aluminum nitride (AlN), hafnium incorporated on the aluminum sublattice neighboring a nitrogen vacancy defect (Hf_{Al}–Vac_{N}), charge +1, spin 1/2, about Cs symmetry, nucleus: Al with 4 N at 1.87 to 1.90 Å, 5.34 Å from the atom with the most spin, mean of 2 alike / HSE06 (remark: rough, as it's sensitive to the k-mesh; the isotropic part lacks core polarization) / principal ²⁷Al hyperfine value (smallest in size) 9.14 MHz / principal ²⁷Al hyperfine value (middle in size) 9.20 MHz / principal ²⁷Al hyperfine value (largest in size) 13.9 MHz
α-aluminum oxide [No. 167], lead incorporated on the aluminum sublattice (Pb_{Al}), charge 0, spin 1/2, about C3 symmetry, nucleus: Al with 6 O at 1.88 to 1.96 Å, 2.96 Å from the atom with the most spin / HSE06 (remark: the isotropic part lacks core polarization) / principal ²⁷Al hyperfine value (smallest in size) -1.97 MHz / principal ²⁷Al hyperfine value (middle in size) -3.10 MHz / principal ²⁷Al hyperfine value (largest in size) -3.10 MHz